DFT (LDA) gives Tl₂PdF₆ (space group Fm3̄m) (-2.25% [110] uniaxial strain) a ΔE vs. the undeformed cell of 0.810 meV/atom and a stress along the uniaxial loading direction (positive for tension) of -0.632 GPa.
PET-OMat-S (machine-learned potential) predicts that NbBiBa₂O₆ (space group R3̄) ((0001) plane strained biaxially by +2%) has a ΔE vs. the undeformed cell of 8.534 meV/atom and an avg. in-plane stress (+ = tension) of 4.149 GPa.
DFT-PBEsol gives R-diniobium pentoxide (-2% [001] uniaxial strain) a ΔE vs. the undeformed cell of 4.379 meV/atom and a stress along the uniaxial loading direction (positive for tension) of -5.349 GPa.
PET-OMAD-S (machine-learned potential) gives GaIr₂Mg (space group P4/mmm) ((100) plane strained biaxially by +1.5%) a ΔE vs. the undeformed cell of 6.701 meV/atom and an avg. in-plane stress (+ = tension) of 4.960 GPa.
DFT-PBEsol gives InAl4AsSb4 (space group R3m) (-0.75% uniaxial strain along [11-20]) a ΔE vs. the undeformed cell of 0.342 meV/atom and a stress along the uniaxial loading direction (positive for tension) of -0.514 GPa.
CHGNet 0.3.0 (machine-learned potential) predicts that antifluorite distrontium silicide ((001) plane strained biaxially by +1.6%) has a ΔE vs. the undeformed cell of 3.475 meV/atom and an avg. in-plane stress (+ = tension) of 0.926 GPa.
DFT (LDA) predicts that PbF₄ (lead(IV) fluoride) (space group I4/mmm) ((001) plane strained biaxially by +1%) has a ΔE vs. the undeformed cell of 2.117 meV/atom and an avg. in-plane stress (+ = tension) of 2.509 GPa.
GFN1-xTB (tight binding) gives 3C-SiC (space group F-43m) (+3% biaxial strain in the (111) plane) a ΔE vs. the undeformed cell of 29.43 meV/atom and an avg. in-plane stress (+ = tension) of 13.26 GPa.